Simulation summary

formula  symmetry  system  theory  remark  result
Rh₂IrTi₃  P4/mmm  -  MACE-MPA-0 (machine-learned potential)  -  K0 195 GPa
Al₄AgAu₃La₂  P4̄m2  -  hybrid DFT (HSE06)  -  density of states within about 0.4 eV of the Fermi energy 0.435 states/eV per atom
Hf₃S₂SeTe₃  Cm  2D form, 2 layers  TM  -  work function 4.8 eV
Zn₂MgS₂Se  Cm  neutral magnesium vacancy (V_Mg), 36-atom cell, from the pure elements  DFT-LDA  doubtful: it includes the strain energy of another functional's geometry  E_f 5.6 eV